Simulation summary

Crystal; Case; Theory; Remark; Average ΔE of reaction per molecule [eV]; Reaction energy of re-inserting the least stable molecule into the layer [eV]
a-Al2O3 with an OH site density of 7.2 sites/nm²; full inhibitor layer of dichlorodimethylsilane (bound by SiMe2Cl2 + H* → SiC2H6Cl* + HCl), 1.11 nm² surface unit cell, packing density 3.6 molecules/nm²; HSE06-D3(BJ)//r2SCAN+rVV10; "r2SCAN+rVV10 missed its lab check on layers' densities and losses; one patch of a glass that a learned potential made; the slab has a lower form"; -0.54; -0.04
bare Ru(0001); full inhibitor layer of pentanenitrile (bound by BuCN → C5H8N* + ½ H2), 1.57 nm² cell, 2.5 molecules per nm²; rev-vdW-DF2//r2SCAN+rVV10; r2SCAN+rVV10 missed its lab check on layers' densities and losses; -1.24; -0.90
clean copper (110) surface; full inhibitor layer of (dimethylamino)trimethylsilane (bound by SiMe3(NMe2) → SiC5H14N* + ½ H2), 1.08 nm² surface unit cell, packing density 1.9 molecules/nm²; r2SCAN+rVV10; this method missed its lab check on layers' densities and losses; -0.92; -0.83
amorphous Si3N4 with 4.3 NH2 and 4.3 NH per nm²; full inhibitor layer of isopropanol (bound by iPrOH → C3H7O* + H*, opening a bond of the surface), 1.16 nm² cell, 1.7 molecules per nm²; r2SCAN+rVV10; "this method missed its lab check on layers' densities and losses; one more molecule would fit; one patch of a glass that a learned potential made; sensitive to the site; the slab has a lower form; this layer may not form"; -1.74; -1.60
TiN (100), bare; full inhibitor layer of methanethiol (bound by MeSH → CH3S* + ½ H2), 1.78 nm² surface unit cell, packing density 6.2 molecules/nm²; RPBE//r2SCAN+rVV10; "r2SCAN+rVV10 missed its lab check on layers' densities and losses; its electronic state is in doubt"; -0.23; 0.69
amorphous HfO2 with 6.7 OH per nm²; full inhibitor layer of methanesulfonic acid (bound by MeSO3H + OH* → CH3SO3* + H2O), 1.19 nm² cell, 4.2 molecules per nm²; optB88-vdW//r2SCAN+rVV10; "r2SCAN+rVV10 missed its lab check on layers' densities and losses; one patch of a glass that a learned potential made"; -0.96; -0.36
clean molybdenum (110) surface; full inhibitor layer of chlorotrimethylsilane (bound by SiMe3Cl → SiC3H9* + Cl*), 1.54 nm² surface unit cell, packing density 2.0 molecules/nm²; r2SCAN+rVV10; "this method missed its lab check on layers' densities and losses; its electronic state is in doubt"; -2.65; -2.66
clean tungsten (110) surface; full inhibitor layer of diethyl disulfide (bound by Et2S2 → 2 C2H5S*), 1.48 nm² surface unit cell, packing density 2.7 molecules/nm²; optB88-vdW//r2SCAN+rVV10; r2SCAN+rVV10 missed its lab check on layers' densities and losses; -4.64; -4.10
a-SiO2 with an OH site density of 4.1 sites/nm²; full inhibitor layer of methanesulfonic acid (bound by MeSO3H + OH* → CH3SO3* + H2O), 1.45 nm² surface unit cell, packing density 3.4 molecules/nm²; rev-vdW-DF2//r2SCAN+rVV10; "r2SCAN+rVV10 missed its lab check on layers' densities and losses; one patch of a glass that a learned potential made; the slab has a lower form"; -0.14; -0.05